According to DFT-r2SCAN, HgCd(SCN)4 (I-4) has a u_rms,∥c(Hg, 298 K) of 0.225 Å, an rms vibrational amplitude of mercury in a direction perpendicular to c at 298 K of 0.183 Å, a u_rms,∥c(Cd, 298 K) of 0.242 Å, an rms vibrational amplitude of cadmium in a direction perpendicular to c at 298 K of 0.185 Å, a u_rms,∥c(C, 298 K) of 0.215 Å and an rms vibrational amplitude of carbon in a direction perpendicular to c at 298 K of 0.186 Å.
At the r2SCAN+U level, YMn2O5 (Pbam) shows a u_rms(O) along a at 298 K of 0.077 Å, an rms vibrational amplitude of O in the b direction at 298 K of 0.071 Å and a u_rms,∥c(O, 298 K) of 0.065 Å.
At the r2SCAN+rVV10 level, Ba5CrN5 (C2/m) shows a u_rms(N) along a at 298 K of 0.103 Å, an rms vibrational amplitude of N in the b direction at 298 K of 0.111 Å and a u_rms,∥c(N, 298 K) of 0.118 Å.
According to DFT-r2SCAN, K3Ho(PO4)2 (P21/m) has a u_rms(P) along a at 298 K of 0.077 Å, an rms vibrational amplitude of P in the b direction at 298 K of 0.074 Å, a u_rms,∥c(P, 298 K) of 0.070 Å, a u_rms(O) along a at 298 K of 0.107 Å, an rms vibrational amplitude of O in the b direction at 298 K of 0.107 Å and a u_rms,∥c(O, 298 K) of 0.096 Å.
According to DFT-r2SCAN, ZrCu2P2 (P-3m1) has a u_rms,∥c(Zr, 298 K) of 0.070 Å, an rms vibrational amplitude of zirconium in a direction perpendicular to c at 298 K of 0.070 Å, a u_rms,∥c(Cu, 298 K) of 0.094 Å, an rms vibrational amplitude of copper in a direction perpendicular to c at 298 K of 0.087 Å, a u_rms,∥c(P, 298 K) of 0.070 Å and an rms vibrational amplitude of phosphorus in a direction perpendicular to c at 298 K of 0.069 Å.
According to r2SCAN+U, Y2CoPdO6 (P21/c) has a u_rms(Y) along a at 298 K of 0.071 Å, an rms vibrational amplitude of Y in the b direction at 298 K of 0.063 Å, a u_rms,∥c(Y, 298 K) of 0.074 Å, a u_rms(Co) along a at 298 K of 0.068 Å, an rms vibrational amplitude of Co in the b direction at 298 K of 0.066 Å and a u_rms,∥c(Co, 298 K) of 0.064 Å.
According to r2SCAN+rVV10, Zn2Sn2SbP3 (C2) has a u_rms(Zn) along a at 298 K of 0.107 Å, an rms vibrational amplitude of Zn in the b direction at 298 K of 0.109 Å, a u_rms,∥c(Zn, 298 K) of 0.108 Å, a u_rms(Sn) along a at 298 K of 0.093 Å, an rms vibrational amplitude of Sn in the b direction at 298 K of 0.096 Å and a u_rms,∥c(Sn, 298 K) of 0.095 Å.
At the DFT-r2SCAN level, MgZrN2 (I41/amd) shows a u_rms,∥c(Mg, 298 K) of 0.091 Å, an rms vibrational amplitude of magnesium in a direction perpendicular to c at 298 K of 0.066 Å, a u_rms,∥c(Zr, 298 K) of 0.056 Å, an rms vibrational amplitude of zirconium in a direction perpendicular to c at 298 K of 0.059 Å, a u_rms,∥c(N, 298 K) of 0.065 Å and an rms vibrational amplitude of nitrogen in a direction perpendicular to c at 298 K of 0.062 Å.
At the DFT-r2SCAN level, M'-europium tantalate shows a u_rms(O) along a at 298 K of 0.077 Å, an rms vibrational amplitude of O in the b direction at 298 K of 0.078 Å and a u_rms,∥c(O, 298 K) of 0.079 Å.
According to r2SCAN+U, Li3Ni2SbO6 (C2/m) has a u_rms(Li) along a at 298 K of 0.148 Å, an rms vibrational amplitude of Li in the b direction at 298 K of 0.138 Å, a u_rms,∥c(Li, 298 K) of 0.123 Å, a u_rms(Ni) along a at 298 K of 0.060 Å, an rms vibrational amplitude of Ni in the b direction at 298 K of 0.060 Å and a u_rms,∥c(Ni, 298 K) of 0.074 Å.
At the DFT-r2SCAN level, manganese gallium sulfide (C2/c) shows a u_rms(S) along a at 298 K of 0.106 Å, an rms vibrational amplitude of S in the b direction at 298 K of 0.101 Å and a u_rms,∥c(S, 298 K) of 0.096 Å.
According to r2SCAN+U, ErCrTeO6 (P-31c) has a u_rms,∥c(O, 298 K) of 0.077 Å and an rms vibrational amplitude of oxygen in a direction perpendicular to c at 298 K of 0.072 Å.
At the DFT-r2SCAN level, silver indium tungsten oxide (C2/c) shows a u_rms(W) along a at 298 K of 0.076 Å, an rms vibrational amplitude of W in the b direction at 298 K of 0.078 Å, a u_rms,∥c(W, 298 K) of 0.061 Å, a u_rms(O) along a at 298 K of 0.091 Å, an rms vibrational amplitude of O in the b direction at 298 K of 0.098 Å and a u_rms,∥c(O, 298 K) of 0.087 Å.
At the DFT-r2SCAN level, NaAu(SO4)2 (P21/c) shows a u_rms(Na) along a at 298 K of 0.257 Å, an rms vibrational amplitude of Na in the b direction at 298 K of 0.210 Å, a u_rms,∥c(Na, 298 K) of 0.146 Å, a u_rms(Au) along a at 298 K of 0.089 Å, an rms vibrational amplitude of Au in the b direction at 298 K of 0.135 Å and a u_rms,∥c(Au, 298 K) of 0.115 Å.
At the DFT-r2SCAN level, barium magnesium diphosphate (P21/c) shows a u_rms(Ba) along a at 298 K of 0.085 Å, an rms vibrational amplitude of Ba in the b direction at 298 K of 0.082 Å, a u_rms,∥c(Ba, 298 K) of 0.107 Å, a u_rms(Mg) along a at 298 K of 0.086 Å, an rms vibrational amplitude of Mg in the b direction at 298 K of 0.077 Å and a u_rms,∥c(Mg, 298 K) of 0.095 Å.
According to r2SCAN+U, KNiGa2(PO4)3·2H2O (C2/c) has a u_rms(P) along a at 298 K of 0.073 Å, an rms vibrational amplitude of P in the b direction at 298 K of 0.078 Å, a u_rms,∥c(P, 298 K) of 0.072 Å, a u_rms(O) along a at 298 K of 0.105 Å, an rms vibrational amplitude of O in the b direction at 298 K of 0.100 Å and a u_rms,∥c(O, 298 K) of 0.107 Å.
At the DFT-r2SCAN level, YScS3 (Pnma) shows a u_rms(Y) along a at 298 K of 0.080 Å, an rms vibrational amplitude of Y in the b direction at 298 K of 0.123 Å, a u_rms,∥c(Y, 298 K) of 0.099 Å, a u_rms(Sc) along a at 298 K of 0.082 Å, an rms vibrational amplitude of Sc in the b direction at 298 K of 0.087 Å and a u_rms,∥c(Sc, 298 K) of 0.091 Å.
At the r2SCAN+U level, erbium ferrite (Pnma) shows a u_rms(O) along a at 298 K of 0.072 Å, an rms vibrational amplitude of O in the b direction at 298 K of 0.078 Å and a u_rms,∥c(O, 298 K) of 0.074 Å.
At the DFT-r2SCAN level, In2O(PO4) (P-1) shows a u_rms(In) along a at 298 K of 0.074 Å, an rms vibrational amplitude of In in the b direction at 298 K of 0.071 Å, a u_rms,∥c(In, 298 K) of 0.084 Å, a u_rms(P) along a at 298 K of 0.072 Å, an rms vibrational amplitude of P in the b direction at 298 K of 0.062 Å and a u_rms,∥c(P, 298 K) of 0.067 Å.
According to DFT-r2SCAN, ScPtAl (Pnma) has a u_rms(Sc) along a at 298 K of 0.085 Å, an rms vibrational amplitude of Sc in the b direction at 298 K of 0.084 Å, a u_rms,∥c(Sc, 298 K) of 0.087 Å, a u_rms(Pt) along a at 298 K of 0.090 Å, an rms vibrational amplitude of Pt in the b direction at 298 K of 0.071 Å and a u_rms,∥c(Pt, 298 K) of 0.079 Å.
According to r2SCAN+U, clinopyroxene manganese metagermanate has a u_rms(Mn) along a at 298 K of 0.092 Å, an rms vibrational amplitude of Mn in the b direction at 298 K of 0.084 Å, a u_rms,∥c(Mn, 298 K) of 0.080 Å, a u_rms(Ge) along a at 298 K of 0.066 Å, an rms vibrational amplitude of Ge in the b direction at 298 K of 0.073 Å and a u_rms,∥c(Ge, 298 K) of 0.068 Å.
At the r2SCAN+U level, langasite Ba3Fe3TaSi2O14 shows a u_rms,∥c(Si, 298 K) of 0.075 Å, an rms vibrational amplitude of silicon in a direction perpendicular to c at 298 K of 0.077 Å, a u_rms,∥c(O, 298 K) of 0.100 Å and an rms vibrational amplitude of oxygen in a direction perpendicular to c at 298 K of 0.108 Å.
According to DFT-r2SCAN, VCoAs (Pnma) has a u_rms(As) along a at 298 K of 0.059 Å, an rms vibrational amplitude of As in the b direction at 298 K of 0.057 Å and a u_rms,∥c(As, 298 K) of 0.059 Å.
At the r2SCAN+rVV10 level, CdZnSn2Sb4 (I-4) shows a u_rms,∥c(Sb, 298 K) of 0.118 Å and an rms vibrational amplitude of antimony in a direction perpendicular to c at 298 K of 0.117 Å.